First-principles data

Formula  Symmetry  System  Functional  Remark  Formation energy from the elements [eV/atom]
Hg7ZnMg2S6Se4  C2, no. 5  -  DFT-PBEsol  -  -0.4
ThFr2I6  P-3m1, no. 164  -  r²SCAN+D3(BJ)-ATM  -  -1.9
Ta2CoMnCa4O12  P-1, no. 2  -  DFT-PBEsol  doubtful  -2.7
SnGa2In  P4/nmm, no. 129  -  r²SCAN-L  doubtful: it includes the strain energy of another functional's geometry  0.1
HgMgO2  C2/c, no. 15  -  DFT (r2SCAN)  -  -1.6
YSiTe3  P-31m, no. 162  two-dimensional crystal, 1 monolayer  r²SCAN+rVV10  doubtful: it includes the strain energy of another functional's geometry  -0.8
Cd4Al3GaBi4Te4  R3m  -  DFT-PBEsol  -  -0.1
RuRh5Al6  Immm  -  DFT-PBEsol  -  -1.1
Fe2VSc  P4/mmm, no. 123  -  WC  doubtful: it includes the strain energy of another functional's geometry  -0.2
Li2MgZrSe4  P2/m  -  MACE-MPA-0 (machine-learned potential)  -  -1.3
Al2CoPt3Pd3  Cm, no. 8  -  SOGGA  doubtful: it includes the strain energy of another functional's geometry  -0.5
Ag3Ba2Se2S2  I4/mmm, no. 139  -  DFT (r2SCAN)  -  -1.1
Y2LuSc3Pd6  Immm  -  hybrid DFT (HSE06)  -  -1.0
TaSe2H  R3m, no. 160  -  rev-vdW-DF2  -  -0.8
AuYSi  P63mc, no. 186  -  PET-OMAD-S (machine-learned potential)  -  -0.9
SnSi2Ge3  Pm  -  DFT (LDA)  doubtful: it includes the strain energy of another functional's geometry  0.1
Ni6Ti4ScMg  I4/mmm, no. 139  -  DFT-PBEsol  -  -0.4
Ga2InZnBa  Imm2, no. 44  -  PET-OMAD-S (machine-learned potential)  -  -0.4
WZrPdSe6  Cm, no. 8  two-dimensional crystal, 1 monolayer  rev-vdW-DF2  doubtful: it includes the strain energy of another functional's geometry  -0.5
Pt7Pd5La2Sb2  Fmm2, no. 42  -  DFT-PBEsol  -  -0.5
NbMoO5  P4/nmm  -  DFT (LDA)  doubtful: it includes the strain energy of another functional's geometry  -2.6
Ir5WV4  P4/mmm, no. 123  -  PET-MAD-S 1.6 (machine-learned potential)  -  -0.5
CdFrP  P4/nmm, no. 129  -  BEEF-vdW  -  -0.3
Cd2MgCaBa2P2As2  Cm, no. 8  -  r²SCAN+rVV10  doubtful: it includes the strain energy of another functional's geometry  -1.0